1. SrP6N12H4 in Fmm2: r2SCAN valence-band separation Ev1 − Ev2 0.01 eV